Computed values

Task: estimate the r²SCAN+rVV10 result for an unsupported (10-10) slab of corundum-type α-Al2O3 (space group R-3c) containing 12 cation layers (orientation given for a 4.8 × 4.8 × 13.0 Å bulk cell, top and bottom each with 2 × (O exchanged for 2 F) per 62 Å²) (remark: not checked against measurements).
Answer: surface energy (mean of both faces, relative to the crystal and free HF and H2O at 0 K) 1.22 J/m², energy relative to the bulk α (corundum, R-3c) phase and free HF and H2O at 0 K 195.1 meV per cation, energy change from the bare film (per O replaced by 2 F, taking up HF and giving off H2O, negative if favorable) -2.769 eV and magnitude of the difference between its faces' vacuum levels 0.72 eV

Q: What does LDA on r²SCAN+rVV10 geometries give for a free-standing rutile (P42/mnm) SnO2(101) slab with 6 cation layers (27 Å² surface cell, 1 NH3 added to each of the top and bottom faces) (remark: not checked against measurements)?
A: The surface energy (mean of both faces, relative to the crystal and free NH3 at 0 K) is 0.54 J/m², the energy relative to the bulk rutile (P42/mnm) phase and free NH3 at 0 K is 153.6 meV per cation and the energy change from the bare film (per NH3 taken up, negative if favorable) is -2.133 eV.

Task: estimate the PBEsol on r²SCAN+rVV10 geometries result for a Pbcn ZrO2 (110) slab in vacuum (2 cation layers) (indexing cell: 5.0 × 5.6 × 5.2 Å, adsorbates: none, symmetry: constrained) (remark: not checked against measurements; the Pbcn crystal isn't quite a minimum; keeps its phase only while its symmetry is held).
Answer: surface energy (mean of both faces) 1.30 J/m², energy relative to the bulk monoclinic (P21/c) phase 949.6 meV per cation and magnitude of the difference between its faces' vacuum levels 0.00 eV

Task: estimate the LDA on r²SCAN+rVV10 geometries result for a free-standing (11-20) film of 6 cation layers cut from α (corundum, R-3c) Ga2O3 (indexed on a 5.0 × 5.0 × 13.4 Å cell, bare) (remark: not checked against measurements).
Answer: surface energy (mean of both faces) 1.76 J/m², energy relative to the bulk β (C2/m) phase 348.5 meV per cation, energy of the crystal that it was cut from relative to the bulk β (C2/m) phase -6.1 meV per cation and magnitude of the difference between its faces' vacuum levels 0.00 eV

Task: estimate the rev-vdW-DF2 result for Mo3 Si1(110) surface (space group Pm-3n) (outer planes as cut: Mo2/Si2/Mo2/Mo2 at depths of 0.0/0.9/1.7/2.6 Å) (remark: not checked against measurements).
Answer: surface energy (at mid-range chemical potentials) 2.97 J/m², surface energy (Si-poor limit) 3.01 J/m² and surface energy (Si-rich limit) 2.93 J/m²

Q: What does RPBE//rev-vdW-DF2 give for the (210) surface of NiSi2 (space group Fm-3m) (outer planes as cut: Ni/Si2/Ni/Si2 at depths of 0.0/0.6/1.2/1.8 Å) (remark: not checked against measurements)?
A: The surface energy (at mid-range chemical potentials) is 1.19 J/m².

Task: estimate the PBEsol on r²SCAN+rVV10 geometries result for an isolated slab with 6 metal-atom layers built from bulk P42/nmc HfO2 in the (110) orientation (indexed with a = 3.6 Å, b = 3.6 Å, c = 5.2 Å, O adatoms in a peroxo configuration, 1 per 26 Å² cell on each face) (remark: not checked against measurements; it may have no barrier to the lower form; only metastable).
Answer: surface energy (mean of both faces, relative to the crystal and free O2 at 0 K) 1.77 J/m², energy relative to the bulk monoclinic (P21/c) phase and free O2 at 0 K 612.8 meV per cation and magnitude of the difference between its faces' vacuum levels 0.00 eV

Q: What does LDA on r²SCAN+rVV10 geometries give for a free-standing (011) film of 8 cation layers cut from non-polar orthorhombic (Pbcn) Hf0.5Zr0.5O2 (indexed on a 4.9 × 5.7 × 5.2 Å cell, Hf and Zr in alternate planes, bare) (remark: not checked against measurements)?
A: The surface energy (mean of both faces) is 1.77 J/m², the energy relative to the bulk monoclinic (P21/c) phase is 722.7 meV per cation, the energy of the crystal that it was cut from relative to the bulk monoclinic (P21/c) phase is 194.4 meV per cation and the magnitude of the difference between its faces' vacuum levels is 0.27 eV.

Task: estimate the optB88-vdW//rev-vdW-DF2 result for the (111) surface of CuAl (space group C2/m) (outer planes as cut: Cu2/Al/Al/Cu at depths of 0.0/0.3/0.4/1.1 Å, axes: 12.1 × 4.1 × 6.9 Å) (remark: not checked against measurements).
Answer: surface energy (at mid-range chemical potentials) 1.66 J/m²

Q: What does rev-vdW-DF2 give for Si2 V1(11-21) surface (space group P6_222) (outer planes as cut: VSi2/VSi2/VSi/Si at depths of 0.0/0.4/0.7/0.8 Å) (remark: not checked against measurements)?
A: The surface energy is 2.15 J/m².

Task: estimate the PBEsol on r²SCAN+rVV10 geometries result for a (11-20)-cut slab of B4 (wurtzite, P63mc) ZnO with 14 cationic layers and vacuum on both sides (bare surfaces) (remark: not checked against measurements).
Answer: surface energy (mean of both faces) 1.05 J/m², energy relative to the bulk wurtzite (P63mc) phase 135.7 meV per cation and magnitude of the difference between its faces' vacuum levels 0.01 eV

Task: estimate the LDA on rescaled PBEsol geometries result for Co1 Si2(331) surface (fluorite structure, unreconstructed, stoichiometric, vicinal to (111), terraces terminated by a complete Si-Co-Si trilayer, most stable edge termination in PBEsol at mid-range chemical potentials, lowest-coordinated atom 6-fold Co) (remark: not checked against measurements).
Answer: surface energy 2.04 J/m²